DFT results

MgGeFe4O8 [No. 216], FM spin arrangement | WC | net spin moment 1.29 μB per atom
ReMoTe4 [No. 187] | PBE | net spin moment 0.00 μB per atom
FeReAs [No. 189], pressure: 2.5 GPa | PBE | net spin moment 0.09 μB per atom
Cs6NiCdO2 [P-6m2], -1.5% biaxial strain in the (10-10) plane | PBE (remark: doubtful: the cells may be in different spin or electronic states, so their differences needn't come from the stated change) | net spin moment 0.00 μB per atom